DFT results

compound & case & functional & barium–hydrogen distance [angstrom] \\
\hline
gaseous BaH⁻ & singlet, anion of: barium monohydride & ωB97X-D3(BJ) & 2.342 \\